Mg4Ni3 [C2/m], -4.5% biaxial strain in the (001) plane
functional: GGA-PBEsol
length of lattice vector a: 9.411 Å
b lattice parameter: 4.020 Å
unit cell dimension c: 6.281 Å
mass per unit volume: 4.207 g/cm^3
average nearest-neighbor distance ⟨d$_{NN}$⟩: 2.488 Å
minimum first-shell distance around Ni: 2.388 Å

NaBiSn2O6 [R3], at 4 GPa
functional: GGA-PBE
direction-averaged hole mass m$_h$ (harmonic mean): 1.533 m₀

monoclinic Mg$_2$CdZnS$_4$ [Pm], with the lattice vectors of Mg$_2$CdZnSe$_4$
functional: GGA-PBEsol
calculated direct band gap: 1.571 eV

SnTaSe2Te2 [Cm]
functional: r2SCAN+D3(BJ)
volume per atom: 27.1 Å³/atom

CdZn5S6 [P3m1]
functional: PET-OMAD-S (machine-learned potential)
volume per atom: 20.1 Å³/atom

WC-type hafnium nitride
functional: GGA-PBE
mass per unit volume: 13.30 g/cm^3
average nearest-neighbor distance ⟨d$_{NN}$⟩: 2.301 Å
length of lattice vector a: 3.093 Å
unit cell dimension c: 2.901 Å
average Hf-site bond length (6 nearest neighbors): 2.301 Å
experiment: HfN (Fm-3m): density 14 g/cm³

CdSnSiGeO7 [P1], +1.2% uniaxial strain along [010]
functional: r²SCAN
elastic strain energy: 0.697 meV per atom
uniaxial stress (tension positive): 1.649 GPa

hexagonal CoFe [P-6m2], (0001) in-plane biaxial strain of -1.5%
functional: GGA-PBE
net magnetic moment μ: 2.02 μB/atom
experiment: unstrained CoFe (phase not stated): saturation moment per atom 2.4 μB (293 K)